First-principles data

CuAgN2C2O2 in C2/m / r2SCAN+rVV10 (remark: doubtful: it includes the strain energy of another functional's geometry) / alloy formation enthalpy from the Cmcm parent compounds AgNCO and CuNCO -7.609 meV/atom